First-principles data

With r2SCAN+rVV10, we obtain for C13H9N5O5Zn (C2/c) a nearest neighbours (C–H) of 1.07 Å, a nearest neighbours (O–N) of 1.24 Å, a nearest neighbours (C–O) of 1.26 Å, a nearest neighbours (C–N) of 1.32 Å, a nearest neighbours (C–C) of 1.36 Å and a nearest neighbours (Zn–N) of 2.05 Å. With r²SCAN, we obtain for trigonal titanium niobium gallium nitride (Ti<sub>3</sub>NbGa<sub>2</sub>N<sub>2</sub>) (No. 156) a nearest neighbours (Ti–N) of 2.05 Å, a nearest neighbours (Nb–N) of 2.19 Å and a nearest neighbours (Ti–Ga) of 2.77 Å. With r²SCAN, we obtain for La2Mg4CoIr (Amm2) a nearest neighbours (Mg–Ir) of 2.76 Å, a nearest neighbours (Mg–Co) of 2.78 Å, a nearest neighbours (La–Co) of 2.94 Å and a nearest neighbours (La–Ir) of 2.99 Å. With r²SCAN, we obtain for Ti2Mo (I4/mmm) a nearest neighbours (Ti–Mo) of 2.70 Å.